glassy InGaZnO4, O atom (bonded to 2 In and 2 Ga at 1.96 to 2.17 Å), quenched, defect-free, sample ID 7 / r²SCAN (remark: such values missed their lab check; a learned potential made the glass) / ¹⁷O QCC (C_Q): 1.35 MHz / EFG asymmetry parameter η: 0.34